DFT results

| Formula | Space group | System | Functional | Result |
|---|---|---|---|---|
| AlGa2PAs2 | #8 | - | GGA-PBEsol | formation energy per atom -0.38 eV atom⁻¹ |
| D019 GaTi3 | - | +0.75% [11-20] uniaxial strain | GGA-PBEsol | E(ε) − E(0) 0.206 meV per atom; σ_uniaxial (tensile > 0) 0.784 GPa |